Relaxed structures from a DFT study of the etch step *Zr + *NH2 + HBr(g) → *Zr-Br + NH3(g) (HBr turning NH2 into NH3; once the site has reacted with 2 HBr) on bare ZrN(100)

They can include metastable forms and reference structures, such as a clean host or a free molecule. Learned potentials proposed many of the starting structures, and made any amorphous part.

A slab (Br3N51Zr52), relaxed in r2SCAN+rVV10 with the first 52 atoms held:
106
Lattice="11.6696 0 0 0 11.6696 0 0 0 22.5" pbc="T T F"
N 0 0 6
Zr 2.244 0.449 6
N 4.488 0.898 6
Zr 6.732 1.347 6
N 8.977 1.795 6
Zr 11.221 2.244 6
N 1.795 2.693 6
Zr 4.04 3.142 6
N 6.284 3.591 6
Zr 8.528 4.04 6
N 10.772 4.488 6
Zr 1.347 4.937 6
N 3.591 5.386 6
Zr 5.835 5.835 6
N 8.079 6.284 6
Zr 10.323 6.732 6
N 0.898 7.181 6
Zr 3.142 7.63 6
N 5.386 8.079 6
Zr 7.63 8.528 6
N 9.874 8.977 6
Zr 0.449 9.425 6
N 2.693 9.874 6
Zr 4.937 10.323 6
N 7.181 10.772 6
Zr 9.425 11.221 6
Zr 0 0 8.289
N 2.244 0.449 8.289
Zr 4.488 0.898 8.289
N 6.732 1.347 8.289
Zr 8.977 1.795 8.289
N 11.221 2.244 8.289
Zr 1.795 2.693 8.289
N 4.04 3.142 8.289
Zr 6.284 3.591 8.289
N 8.528 4.04 8.289
Zr 10.772 4.488 8.289
N 1.347 4.937 8.289
Zr 3.591 5.386 8.289
N 5.835 5.835 8.289
Zr 8.079 6.284 8.289
N 10.323 6.732 8.289
Zr 0.898 7.181 8.289
N 3.142 7.63 8.289
Zr 5.386 8.079 8.289
N 7.63 8.528 8.289
Zr 9.874 8.977 8.289
N 0.449 9.425 8.289
Zr 2.693 9.874 8.289
N 4.937 10.323 8.289
Zr 7.181 10.772 8.289
N 9.425 11.221 8.289
Zr 11.211 2.216 10.546
Zr 7.654 8.518 10.547
Zr 2.222 0.428 10.602
N 4.489 0.895 10.609
Zr 6.749 1.361 10.575
N 1.789 2.693 10.617
Zr 4.054 3.139 10.568
N 6.29 3.594 10.621
Zr 8.525 4.039 10.578
N 10.781 4.485 10.628
Zr 1.359 4.948 10.56
N 3.6 5.39 10.607
Zr 5.851 5.831 10.573
Zr 10.319 6.75 10.561
N 0.886 7.171 10.617
Zr 3.122 7.644 10.585
N 5.391 8.086 10.616
Zr 0.431 9.437 10.58
N 2.696 9.876 10.611
Zr 4.92 10.33 10.56
N 7.182 10.767 10.629
Zr 9.446 11.21 10.578
N 11.659 0.008 10.652
N 8.985 1.789 10.662
N 8.087 6.282 10.657
N 9.861 8.974 10.657
Zr 4.467 0.902 12.772
N 11.255 2.278 12.75
Zr 1.819 2.685 12.768
Zr 6.296 3.588 12.79
Zr 10.771 4.487 12.774
Zr 3.599 5.405 12.768
N 10.367 6.698 12.791
Zr 0.924 7.116 12.813
Zr 5.375 8.074 12.77
N 7.594 8.558 12.752
Zr 2.748 9.896 12.823
Zr 7.177 10.791 12.771
N 9.386 11.155 12.818
Zr 11.616 0.103 12.936
N 2.231 0.471 12.949
N 6.731 1.351 12.907
Zr 8.986 1.773 12.902
N 4.055 3.156 12.903
N 8.537 4.034 12.904
N 1.35 4.947 12.881
N 5.852 5.833 12.899
Zr 8.099 6.285 12.899
N 3.161 7.627 12.924
Zr 9.762 8.92 12.933
N 4.921 10.325 12.882
Br 0.532 9.351 14.701
Br 10.132 1.131 15.403
Br 8.724 7.394 15.406

A slab (Br3N51Zr52), relaxed in r2SCAN+rVV10 with the first 52 atoms held:
106
Lattice="11.6696 0 0 0 11.6696 0 0 0 22.5" pbc="T T F"
N 0 0 6
Zr 2.244 0.449 6
N 4.488 0.898 6
Zr 6.732 1.347 6
N 8.977 1.795 6
Zr 11.221 2.244 6
N 1.795 2.693 6
Zr 4.04 3.142 6
N 6.284 3.591 6
Zr 8.528 4.04 6
N 10.772 4.488 6
Zr 1.347 4.937 6
N 3.591 5.386 6
Zr 5.835 5.835 6
N 8.079 6.284 6
Zr 10.323 6.732 6
N 0.898 7.181 6
Zr 3.142 7.63 6
N 5.386 8.079 6
Zr 7.63 8.528 6
N 9.874 8.977 6
Zr 0.449 9.425 6
N 2.693 9.874 6
Zr 4.937 10.323 6
N 7.181 10.772 6
Zr 9.425 11.221 6
Zr 0 0 8.289
N 2.244 0.449 8.289
Zr 4.488 0.898 8.289
N 6.732 1.347 8.289
Zr 8.977 1.795 8.289
N 11.221 2.244 8.289
Zr 1.795 2.693 8.289
N 4.04 3.142 8.289
Zr 6.284 3.591 8.289
N 8.528 4.04 8.289
Zr 10.772 4.488 8.289
N 1.347 4.937 8.289
Zr 3.591 5.386 8.289
N 5.835 5.835 8.289
Zr 8.079 6.284 8.289
N 10.323 6.732 8.289
Zr 0.898 7.181 8.289
N 3.142 7.63 8.289
Zr 5.386 8.079 8.289
N 7.63 8.528 8.289
Zr 9.874 8.977 8.289
N 0.449 9.425 8.289
Zr 2.693 9.874 8.289
N 4.937 10.323 8.289
Zr 7.181 10.772 8.289
N 9.425 11.221 8.289
Zr 11.215 2.22 10.542
Zr 7.654 8.535 10.54
Zr 2.233 0.425 10.596
N 4.491 0.89 10.615
Zr 6.75 1.337 10.585
N 1.793 2.695 10.617
Zr 4.056 3.135 10.567
N 6.294 3.581 10.616
Zr 8.529 4.022 10.564
N 10.779 4.486 10.613
Zr 1.353 4.955 10.56
N 3.589 5.39 10.611
Zr 5.834 5.822 10.565
N 8.082 6.283 10.615
Zr 10.332 6.76 10.59
N 0.889 7.178 10.61
Zr 3.11 7.647 10.591
N 5.388 8.079 10.619
Zr 0.428 9.441 10.584
N 2.704 9.879 10.614
Zr 4.94 10.33 10.565
Zr 9.436 11.215 10.572
N 11.66 0.013 10.654
N 8.985 1.786 10.667
N 9.86 8.987 10.654
N 7.185 10.766 10.667
N 11.265 2.291 12.725
N 7.603 8.467 12.723
Zr 4.475 0.893 12.778
Zr 1.822 2.693 12.765
Zr 6.289 3.579 12.78
Zr 10.77 4.499 12.765
Zr 3.592 5.405 12.771
Zr 8.093 6.263 12.766
Zr 0.903 7.125 12.82
Zr 5.378 8.066 12.77
Zr 2.75 9.89 12.824
N 9.422 11.216 12.757
Zr 11.631 0.124 12.944
N 2.236 0.478 12.941
N 6.746 1.336 12.918
Zr 8.993 1.779 12.907
N 4.056 3.151 12.904
N 8.531 4.023 12.896
N 1.348 4.951 12.884
N 5.846 5.82 12.9
N 10.3 6.73 12.939
N 3.159 7.627 12.926
Zr 9.745 8.969 12.938
N 4.93 10.313 12.882
Zr 7.199 10.769 12.908
Br 0.536 9.368 14.707
Br 10.29 1.223 15.38
Br 8.17 9.803 15.382

A slab (Br3N51Zr52), relaxed in r2SCAN+rVV10 with the first 52 atoms held:
106
Lattice="11.6696 0 0 0 11.6696 0 0 0 22.5" pbc="T T F"
N 0 0 6
Zr 2.244 0.449 6
N 4.488 0.898 6
Zr 6.732 1.346 6
N 8.977 1.795 6
Zr 11.221 2.244 6
N 1.795 2.693 6
Zr 4.04 3.142 6
N 6.284 3.591 6
Zr 8.528 4.04 6
N 10.772 4.488 6
Zr 1.346 4.937 6
N 3.591 5.386 6
Zr 5.835 5.835 6
N 8.079 6.284 6
Zr 10.323 6.732 6
N 0.898 7.181 6
Zr 3.142 7.63 6
N 5.386 8.079 6
Zr 7.63 8.528 6
N 9.874 8.977 6
Zr 0.449 9.425 6
N 2.693 9.874 6
Zr 4.937 10.323 6
N 7.181 10.772 6
Zr 9.425 11.221 6
Zr 0 0 8.289
N 2.244 0.449 8.289
Zr 4.488 0.898 8.289
N 6.732 1.346 8.289
Zr 8.977 1.795 8.289
N 11.221 2.244 8.289
Zr 1.795 2.693 8.289
N 4.04 3.142 8.289
Zr 6.284 3.591 8.289
N 8.528 4.04 8.289
Zr 10.772 4.488 8.289
N 1.346 4.937 8.289
Zr 3.591 5.386 8.289
N 5.835 5.835 8.289
Zr 8.079 6.284 8.289
N 10.323 6.732 8.289
Zr 0.898 7.181 8.289
N 3.142 7.63 8.289
Zr 5.386 8.079 8.289
N 7.63 8.528 8.289
Zr 9.874 8.977 8.289
N 0.449 9.425 8.289
Zr 2.693 9.874 8.289
N 4.937 10.323 8.289
Zr 7.181 10.772 8.289
N 9.425 11.221 8.289
Zr 1.355 4.962 10.547
N 11.662 0.008 10.613
Zr 2.237 0.432 10.584
N 4.487 0.901 10.619
Zr 6.735 1.335 10.564
N 8.975 1.791 10.621
Zr 11.215 2.232 10.56
N 1.789 2.7 10.615
Zr 4.04 3.154 10.574
N 6.281 3.585 10.624
Zr 8.517 4.044 10.567
N 10.779 4.484 10.614
Zr 5.823 5.832 10.575
N 8.075 6.298 10.616
Zr 10.34 6.75 10.605
N 0.904 7.17 10.642
Zr 3.123 7.628 10.572
N 5.387 8.085 10.635
Zr 7.643 8.543 10.556
N 9.867 8.974 10.621
Zr 0.45 9.412 10.572
N 2.716 9.868 10.621
Zr 4.947 10.335 10.558
N 7.182 10.77 10.649
Zr 9.428 11.203 10.585
N 3.587 5.394 10.656
Zr 11.66 0.066 12.814
Zr 4.471 0.901 12.779
N 6.721 1.367 12.845
Zr 8.97 1.779 12.781
Zr 1.802 2.684 12.77
Zr 6.276 3.603 12.783
Zr 10.75 4.496 12.768
N 1.314 4.898 12.75
Zr 8.103 6.277 12.773
N 3.179 7.678 12.805
Zr 5.386 8.076 12.785
N 7.649 8.521 12.829
Zr 9.814 8.954 12.831
Zr 2.756 9.899 12.813
N 4.913 10.321 12.827
N 2.249 0.465 12.929
N 11.217 2.233 12.88
N 4.043 3.157 12.902
N 8.512 4.026 12.905
Zr 3.583 5.409 12.9
N 5.839 5.839 12.906
Zr 0.948 7.068 12.93
N 9.421 11.226 12.879
N 10.338 6.716 12.958
Zr 7.196 10.785 12.956
Br 0.451 9.515 14.695
Br 2.429 6.053 15.403
Br 7.097 10.724 15.602

A slab (Br3N51Zr52), relaxed in r2SCAN+rVV10 with the first 52 atoms held:
106
Lattice="11.6696 0 0 0 11.6696 0 0 0 22.5" pbc="T T F"
N 0 0 6
Zr 2.244 0.449 6
N 4.488 0.898 6
Zr 6.732 1.347 6
N 8.977 1.795 6
Zr 11.221 2.244 6
N 1.795 2.693 6
Zr 4.04 3.142 6
N 6.284 3.591 6
Zr 8.528 4.04 6
N 10.772 4.488 6
Zr 1.347 4.937 6
N 3.591 5.386 6
Zr 5.835 5.835 6
N 8.079 6.284 6
Zr 10.323 6.732 6
N 0.898 7.181 6
Zr 3.142 7.63 6
N 5.386 8.079 6
Zr 7.63 8.528 6
N 9.874 8.977 6
Zr 0.449 9.425 6
N 2.693 9.874 6
Zr 4.937 10.323 6
N 7.181 10.772 6
Zr 9.425 11.221 6
Zr 0 0 8.289
N 2.244 0.449 8.289
Zr 4.488 0.898 8.289
N 6.732 1.347 8.289
Zr 8.977 1.795 8.289
N 11.221 2.244 8.289
Zr 1.795 2.693 8.289
N 4.04 3.142 8.289
Zr 6.284 3.591 8.289
N 8.528 4.04 8.289
Zr 10.772 4.488 8.289
N 1.347 4.937 8.289
Zr 3.591 5.386 8.289
N 5.835 5.835 8.289
Zr 8.079 6.284 8.289
N 10.323 6.732 8.289
Zr 0.898 7.181 8.289
N 3.142 7.63 8.289
Zr 5.386 8.079 8.289
N 7.63 8.528 8.289
Zr 9.874 8.977 8.289
N 0.449 9.425 8.289
Zr 2.693 9.874 8.289
N 4.937 10.323 8.289
Zr 7.181 10.772 8.289
N 9.425 11.221 8.289
Zr 4.914 10.332 10.546
N 0.007 0.023 10.621
Zr 2.248 0.431 10.573
Zr 6.719 1.347 10.573
N 8.972 1.794 10.62
Zr 11.21 2.253 10.558
N 1.789 2.695 10.635
Zr 4.042 3.129 10.575
N 6.29 3.588 10.624
Zr 8.541 4.043 10.563
N 10.774 4.49 10.65
Zr 1.331 4.95 10.556
N 3.576 5.382 10.615
Zr 5.83 5.825 10.567
N 8.083 6.282 10.621
Zr 10.34 6.736 10.586
N 0.901 7.174 10.622
Zr 3.126 7.646 10.604
N 5.39 8.087 10.614
Zr 7.642 8.522 10.561
N 9.866 8.969 10.611
Zr 0.462 9.426 10.57
N 2.705 9.881 10.642
N 7.174 10.766 10.614
Zr 9.441 11.213 10.585
N 4.481 0.894 10.656
N 4.974 10.29 12.75
Zr 11.644 0.063 12.813
N 2.197 0.483 12.807
Zr 8.973 1.777 12.78
N 11.223 2.219 12.827
Zr 1.798 2.693 12.785
Zr 6.271 3.585 12.783
N 8.507 4.028 12.845
N 1.353 4.957 12.828
Zr 3.599 5.41 12.772
Zr 8.095 6.278 12.781
Zr 0.92 7.121 12.832
Zr 5.379 8.056 12.769
Zr 9.806 8.967 12.813
Zr 7.189 10.778 12.77
Zr 4.466 0.892 12.904
N 6.717 1.351 12.9
N 4.036 3.145 12.905
N 5.85 5.82 12.907
N 10.32 6.727 12.878
N 7.64 8.524 12.881
Zr 2.807 9.924 12.924
N 9.41 11.225 12.931
Zr 10.758 4.503 12.956
N 3.157 7.646 12.956
Br 0.365 9.428 14.697
Br 3.851 11.447 15.409
Br 10.83 4.397 15.6

A slab (Br3N51Zr52), relaxed in r2SCAN+rVV10 with the first 52 atoms held:
106
Lattice="11.6696 0 0 0 11.6696 0 0 0 22.5" pbc="T T F"
N 0 0 6
Zr 2.244 0.449 6
N 4.488 0.898 6
Zr 6.732 1.347 6
N 8.977 1.795 6
Zr 11.221 2.244 6
N 1.795 2.693 6
Zr 4.04 3.142 6
N 6.284 3.591 6
Zr 8.528 4.04 6
N 10.772 4.488 6
Zr 1.347 4.937 6
N 3.591 5.386 6
Zr 5.835 5.835 6
N 8.079 6.284 6
Zr 10.323 6.732 6
N 0.898 7.181 6
Zr 3.142 7.63 6
N 5.386 8.079 6
Zr 7.63 8.528 6
N 9.874 8.977 6
Zr 0.449 9.425 6
N 2.693 9.874 6
Zr 4.937 10.323 6
N 7.181 10.772 6
Zr 9.425 11.221 6
Zr 0 0 8.289
N 2.244 0.449 8.289
Zr 4.488 0.898 8.289
N 6.732 1.347 8.289
Zr 8.977 1.795 8.289
N 11.221 2.244 8.289
Zr 1.795 2.693 8.289
N 4.04 3.142 8.289
Zr 6.284 3.591 8.289
N 8.528 4.04 8.289
Zr 10.772 4.488 8.289
N 1.347 4.937 8.289
Zr 3.591 5.386 8.289
N 5.835 5.835 8.289
Zr 8.079 6.284 8.289
N 10.323 6.732 8.289
Zr 0.898 7.181 8.289
N 3.142 7.63 8.289
Zr 5.386 8.079 8.289
N 7.63 8.528 8.289
Zr 9.874 8.977 8.289
N 0.449 9.425 8.289
Zr 2.693 9.874 8.289
N 4.937 10.323 8.289
Zr 7.181 10.772 8.289
N 9.425 11.221 8.289
N 11.662 0.013 10.624
Zr 2.233 0.447 10.585
N 4.485 0.896 10.633
Zr 6.736 1.331 10.563
N 8.985 1.793 10.627
Zr 11.236 2.236 10.556
N 1.794 2.694 10.647
Zr 4.025 3.137 10.563
N 6.278 3.581 10.627
Zr 8.528 4.038 10.568
N 10.779 4.482 10.621
Zr 1.354 4.929 10.555
N 3.588 5.386 10.62
Zr 5.834 5.833 10.57
N 8.078 6.294 10.616
Zr 10.331 6.748 10.601
N 0.898 7.162 10.606
Zr 3.124 7.639 10.598
N 5.39 8.084 10.622
Zr 7.637 8.543 10.553
N 9.861 8.978 10.614
Zr 0.447 9.429 10.562
N 2.713 9.885 10.614
Zr 4.944 10.33 10.557
N 7.18 10.768 10.649
Zr 9.427 11.209 10.586
Zr 11.661 0.071 12.824
Zr 4.472 0.897 12.791
Zr 8.968 1.778 12.781
N 11.213 2.227 12.824
N 4.06 3.15 12.849
Zr 6.288 3.598 12.776
Zr 10.766 4.499 12.782
N 1.344 4.963 12.819
Zr 3.591 5.407 12.783
Zr 8.101 6.273 12.773
Zr 0.912 7.117 12.812
Zr 5.374 8.072 12.783
N 7.643 8.516 12.816
Zr 9.802 8.958 12.823
Zr 2.756 9.88 12.813
N 4.91 10.322 12.825
N 2.247 0.456 12.889
N 6.722 1.362 12.856
N 8.521 4.023 12.907
N 5.848 5.826 12.904
N 10.324 6.724 12.942
N 3.153 7.63 12.942
N 9.423 11.224 12.886
Zr 1.81 2.685 12.956
Zr 7.191 10.782 12.956
Br 0.459 9.434 14.693
Br 1.695 2.844 15.595
Br 7.083 10.592 15.592

A slab (Br2H2N52Zr52), relaxed in r2SCAN+rVV10 with the first 52 atoms held:
108
Lattice="11.6696 0 0 0 11.6696 0 0 0 25" pbc="T T F"
N 0 0 6
Zr 2.244 0.449 6
N 4.488 0.898 6
Zr 6.732 1.347 6
N 8.977 1.795 6
Zr 11.221 2.244 6
N 1.795 2.693 6
Zr 4.04 3.142 6
N 6.284 3.591 6
Zr 8.528 4.04 6
N 10.772 4.488 6
Zr 1.347 4.937 6
N 3.591 5.386 6
Zr 5.835 5.835 6
N 8.079 6.284 6
Zr 10.323 6.732 6
N 0.898 7.181 6
Zr 3.142 7.63 6
N 5.386 8.079 6
Zr 7.63 8.528 6
N 9.874 8.977 6
Zr 0.449 9.425 6
N 2.693 9.874 6
Zr 4.937 10.323 6
N 7.181 10.772 6
Zr 9.425 11.221 6
Zr 0 0 8.289
N 2.244 0.449 8.289
Zr 4.488 0.898 8.289
N 6.732 1.347 8.289
Zr 8.977 1.795 8.289
N 11.221 2.244 8.289
Zr 1.795 2.693 8.289
N 4.04 3.142 8.289
Zr 6.284 3.591 8.289
N 8.528 4.04 8.289
Zr 10.772 4.488 8.289
N 1.347 4.937 8.289
Zr 3.591 5.386 8.289
N 5.835 5.835 8.289
Zr 8.079 6.284 8.289
N 10.323 6.732 8.289
Zr 0.898 7.181 8.289
N 3.142 7.63 8.289
Zr 5.386 8.079 8.289
N 7.63 8.528 8.289
Zr 9.874 8.977 8.289
N 0.449 9.425 8.289
Zr 2.693 9.874 8.289
N 4.937 10.323 8.289
Zr 7.181 10.772 8.289
N 9.425 11.221 8.289
N 11.663 0.003 10.635
Zr 2.228 0.411 10.569
N 4.484 0.902 10.608
Zr 6.747 1.352 10.571
N 8.994 1.784 10.616
Zr 11.229 2.221 10.571
N 1.8 2.695 10.615
Zr 4.052 3.149 10.566
N 6.288 3.595 10.604
Zr 8.525 4.043 10.572
N 10.78 4.487 10.62
Zr 1.346 4.969 10.551
N 3.587 5.398 10.615
Zr 5.833 5.833 10.57
N 8.083 6.293 10.616
Zr 10.337 6.759 10.583
N 0.887 7.176 10.637
Zr 3.101 7.646 10.578
N 5.378 8.087 10.622
Zr 7.652 8.531 10.554
N 9.867 8.969 10.64
Zr 0.442 9.418 10.611
N 2.7 9.866 10.636
Zr 4.915 10.332 10.574
N 7.182 10.767 10.621
Zr 9.454 11.195 10.58
N 2.312 0.553 12.812
Zr 4.505 0.916 12.759
Zr 8.978 1.781 12.776
Zr 1.815 2.715 12.756
Zr 6.293 3.598 12.774
Zr 10.749 4.486 12.776
N 1.346 4.912 12.827
Zr 3.604 5.408 12.777
Zr 8.082 6.262 12.777
Zr 5.376 8.077 12.773
N 7.6 8.515 12.824
Zr 7.189 10.789 12.779
Zr 0.023 0.033 12.9
N 6.736 1.358 12.915
N 11.231 2.219 12.891
N 4.053 3.151 12.894
N 8.523 4.028 12.915
N 5.837 5.832 12.91
N 10.315 6.718 12.875
N 3.153 7.657 12.86
Zr 2.718 9.907 12.902
N 4.918 10.323 12.897
N 9.439 11.232 12.862
Zr 0.92 7.032 12.971
Zr 9.722 8.942 12.972
N 1.144 10.47 14.465
H 0.669 9.755 15.012
H 1.569 11.11 15.14
Br 1.159 6.96 15.599
Br 9.56 9.129 15.6

A slab (Br3H3N52Zr52), relaxed in r2SCAN+rVV10 with the first 52 atoms held:
110
Lattice="11.6696 0 0 0 11.6696 0 0 0 25" pbc="T T F"
N 0 0 6
Zr 2.244 0.449 6
N 4.488 0.898 6
Zr 6.732 1.347 6
N 8.977 1.795 6
Zr 11.221 2.244 6
N 1.795 2.693 6
Zr 4.04 3.142 6
N 6.284 3.591 6
Zr 8.528 4.04 6
N 10.772 4.488 6
Zr 1.347 4.937 6
N 3.591 5.386 6
Zr 5.835 5.835 6
N 8.079 6.284 6
Zr 10.323 6.732 6
N 0.898 7.181 6
Zr 3.142 7.63 6
N 5.386 8.079 6
Zr 7.63 8.528 6
N 9.874 8.977 6
Zr 0.449 9.425 6
N 2.693 9.874 6
Zr 4.937 10.323 6
N 7.181 10.772 6
Zr 9.425 11.221 6
Zr 0 0 8.289
N 2.244 0.449 8.289
Zr 4.488 0.898 8.289
N 6.732 1.347 8.289
Zr 8.977 1.795 8.289
N 11.221 2.244 8.289
Zr 1.795 2.693 8.289
N 4.04 3.142 8.289
Zr 6.284 3.591 8.289
N 8.528 4.04 8.289
Zr 10.772 4.488 8.289
N 1.347 4.937 8.289
Zr 3.591 5.386 8.289
N 5.835 5.835 8.289
Zr 8.079 6.284 8.289
N 10.323 6.732 8.289
Zr 0.898 7.181 8.289
N 3.142 7.63 8.289
Zr 5.386 8.079 8.289
N 7.63 8.528 8.289
Zr 9.874 8.977 8.289
N 0.449 9.425 8.289
Zr 2.693 9.874 8.289
N 4.937 10.323 8.289
Zr 7.181 10.772 8.289
N 9.425 11.221 8.289
N 11.664 0.005 10.636
Zr 2.229 0.416 10.567
N 4.488 0.898 10.612
Zr 6.75 1.35 10.567
N 8.993 1.783 10.613
Zr 11.228 2.219 10.571
N 1.8 2.692 10.608
Zr 4.052 3.152 10.565
N 6.287 3.6 10.608
Zr 8.525 4.042 10.572
N 10.78 4.486 10.613
Zr 1.348 4.96 10.558
N 3.591 5.399 10.611
Zr 5.832 5.848 10.569
N 8.078 6.291 10.618
Zr 10.328 6.758 10.586
N 0.89 7.178 10.631
Zr 3.119 7.65 10.575
N 5.377 8.086 10.638
Zr 7.636 8.527 10.565
N 9.861 8.968 10.637
Zr 0.442 9.429 10.604
N 2.701 9.868 10.637
Zr 4.919 10.319 10.569
N 7.179 10.766 10.623
Zr 9.451 11.193 10.586
N 2.316 0.553 12.81
Zr 4.505 0.923 12.757
Zr 8.979 1.778 12.776
Zr 1.815 2.721 12.754
Zr 6.296 3.597 12.773
Zr 10.752 4.485 12.77
Zr 3.6 5.4 12.774
Zr 8.086 6.265 12.783
N 3.128 7.66 12.821
N 7.602 8.518 12.844
Zr 7.185 10.787 12.78
Zr 0.028 0.036 12.902
N 6.734 1.357 12.913
N 11.231 2.217 12.89
N 4.057 3.151 12.892
N 8.524 4.028 12.916
N 1.344 4.918 12.861
N 5.839 5.823 12.878
N 10.326 6.713 12.884
Zr 0.927 7.041 12.878
Zr 5.361 8.073 12.874
Zr 2.72 9.915 12.902
N 4.917 10.337 12.859
N 9.44 11.223 12.883
Zr 9.732 8.941 12.963
N 1.16 10.484 14.474
H 0.646 9.798 15.023
H 1.599 11.119 15.143
H 3.183 7.509 15.639
Br 9.821 8.956 15.602
Br 1.588 6.984 15.69
Br 4.855 8.044 15.68

A slab (Br3N51Zr52), relaxed in r2SCAN+rVV10 with the first 52 atoms held:
106
Lattice="11.6696 0 0 0 11.6696 0 0 0 25" pbc="T T F"
N 0 0 6
Zr 2.244 0.449 6
N 4.488 0.898 6
Zr 6.732 1.347 6
N 8.977 1.795 6
Zr 11.221 2.244 6
N 1.795 2.693 6
Zr 4.04 3.142 6
N 6.284 3.591 6
Zr 8.528 4.04 6
N 10.772 4.488 6
Zr 1.347 4.937 6
N 3.591 5.386 6
Zr 5.835 5.835 6
N 8.079 6.284 6
Zr 10.323 6.732 6
N 0.898 7.181 6
Zr 3.142 7.63 6
N 5.386 8.079 6
Zr 7.63 8.528 6
N 9.874 8.977 6
Zr 0.449 9.425 6
N 2.693 9.874 6
Zr 4.937 10.323 6
N 7.181 10.772 6
Zr 9.425 11.221 6
Zr 0 0 8.289
N 2.244 0.449 8.289
Zr 4.488 0.898 8.289
N 6.732 1.347 8.289
Zr 8.977 1.795 8.289
N 11.221 2.244 8.289
Zr 1.795 2.693 8.289
N 4.04 3.142 8.289
Zr 6.284 3.591 8.289
N 8.528 4.04 8.289
Zr 10.772 4.488 8.289
N 1.347 4.937 8.289
Zr 3.591 5.386 8.289
N 5.835 5.835 8.289
Zr 8.079 6.284 8.289
N 10.323 6.732 8.289
Zr 0.898 7.181 8.289
N 3.142 7.63 8.289
Zr 5.386 8.079 8.289
N 7.63 8.528 8.289
Zr 9.874 8.977 8.289
N 0.449 9.425 8.289
Zr 2.693 9.874 8.289
N 4.937 10.323 8.289
Zr 7.181 10.772 8.289
N 9.425 11.221 8.289
Zr 11.211 2.216 10.546
Zr 7.654 8.518 10.547
Zr 2.222 0.428 10.602
N 4.489 0.895 10.609
Zr 6.749 1.361 10.575
N 1.789 2.693 10.617
Zr 4.054 3.139 10.568
N 6.29 3.594 10.621
Zr 8.525 4.039 10.578
N 10.781 4.485 10.628
Zr 1.359 4.948 10.56
N 3.6 5.39 10.607
Zr 5.851 5.831 10.573
Zr 10.319 6.75 10.561
N 0.886 7.171 10.617
Zr 3.122 7.644 10.585
N 5.391 8.086 10.616
Zr 0.431 9.437 10.58
N 2.696 9.876 10.611
Zr 4.92 10.33 10.56
N 7.182 10.767 10.629
Zr 9.446 11.21 10.578
N 11.659 0.008 10.651
N 8.985 1.789 10.662
N 8.087 6.282 10.657
N 9.861 8.974 10.657
Zr 4.467 0.902 12.772
N 11.255 2.278 12.751
Zr 1.819 2.685 12.768
Zr 6.295 3.588 12.79
Zr 10.771 4.487 12.774
Zr 3.599 5.405 12.768
N 10.367 6.698 12.791
Zr 0.924 7.116 12.813
Zr 5.375 8.074 12.77
N 7.594 8.558 12.752
Zr 2.748 9.896 12.823
Zr 7.177 10.791 12.771
N 9.386 11.155 12.818
Zr 11.616 0.103 12.936
N 2.231 0.471 12.949
N 6.731 1.351 12.907
Zr 8.986 1.773 12.902
N 4.055 3.156 12.903
N 8.537 4.034 12.904
N 1.35 4.947 12.881
N 5.852 5.833 12.899
Zr 8.099 6.285 12.899
N 3.161 7.627 12.924
Zr 9.762 8.92 12.933
N 4.921 10.325 12.882
Br 0.532 9.351 14.701
Br 10.132 1.131 15.403
Br 8.724 7.393 15.406

A slab (Br3N51Zr52), relaxed in r2SCAN+rVV10 with the first 52 atoms held:
106
Lattice="11.6696 0 0 0 11.6696 0 0 0 25" pbc="T T F"
N 0 0 6
Zr 2.244 0.449 6
N 4.488 0.898 6
Zr 6.732 1.347 6
N 8.977 1.795 6
Zr 11.221 2.244 6
N 1.795 2.693 6
Zr 4.04 3.142 6
N 6.284 3.591 6
Zr 8.528 4.04 6
N 10.772 4.488 6
Zr 1.347 4.937 6
N 3.591 5.386 6
Zr 5.835 5.835 6
N 8.079 6.284 6
Zr 10.323 6.732 6
N 0.898 7.181 6
Zr 3.142 7.63 6
N 5.386 8.079 6
Zr 7.63 8.528 6
N 9.874 8.977 6
Zr 0.449 9.425 6
N 2.693 9.874 6
Zr 4.937 10.323 6
N 7.181 10.772 6
Zr 9.425 11.221 6
Zr 0 0 8.289
N 2.244 0.449 8.289
Zr 4.488 0.898 8.289
N 6.732 1.347 8.289
Zr 8.977 1.795 8.289
N 11.221 2.244 8.289
Zr 1.795 2.693 8.289
N 4.04 3.142 8.289
Zr 6.284 3.591 8.289
N 8.528 4.04 8.289
Zr 10.772 4.488 8.289
N 1.347 4.937 8.289
Zr 3.591 5.386 8.289
N 5.835 5.835 8.289
Zr 8.079 6.284 8.289
N 10.323 6.732 8.289
Zr 0.898 7.181 8.289
N 3.142 7.63 8.289
Zr 5.386 8.079 8.289
N 7.63 8.528 8.289
Zr 9.874 8.977 8.289
N 0.449 9.425 8.289
Zr 2.693 9.874 8.289
N 4.937 10.323 8.289
Zr 7.181 10.772 8.289
N 9.425 11.221 8.289
Zr 11.215 2.22 10.542
Zr 7.654 8.535 10.54
Zr 2.233 0.425 10.596
N 4.491 0.89 10.615
Zr 6.75 1.337 10.585
N 1.793 2.695 10.617
Zr 4.056 3.135 10.567
N 6.294 3.581 10.616
Zr 8.529 4.022 10.564
N 10.779 4.486 10.613
Zr 1.353 4.955 10.56
N 3.589 5.39 10.611
Zr 5.834 5.822 10.565
N 8.082 6.283 10.615
Zr 10.332 6.76 10.59
N 0.889 7.178 10.61
Zr 3.11 7.647 10.591
N 5.388 8.079 10.619
Zr 0.428 9.441 10.584
N 2.704 9.879 10.614
Zr 4.94 10.33 10.565
Zr 9.436 11.215 10.572
N 11.66 0.013 10.654
N 8.985 1.786 10.667
N 9.86 8.987 10.654
N 7.185 10.766 10.667
N 11.265 2.291 12.725
N 7.604 8.467 12.723
Zr 4.475 0.893 12.778
Zr 1.822 2.693 12.765
Zr 6.289 3.579 12.78
Zr 10.77 4.499 12.765
Zr 3.592 5.405 12.771
Zr 8.093 6.263 12.766
Zr 0.903 7.125 12.82
Zr 5.378 8.066 12.77
Zr 2.75 9.89 12.824
N 9.422 11.216 12.757
Zr 11.631 0.124 12.944
N 2.236 0.478 12.941
N 6.746 1.336 12.918
Zr 8.993 1.779 12.907
N 4.056 3.151 12.904
N 8.531 4.023 12.896
N 1.348 4.951 12.884
N 5.846 5.82 12.9
N 10.3 6.73 12.939
N 3.159 7.627 12.926
Zr 9.745 8.969 12.938
N 4.93 10.313 12.882
Zr 7.199 10.769 12.908
Br 0.536 9.368 14.707
Br 10.29 1.223 15.38
Br 8.17 9.803 15.382
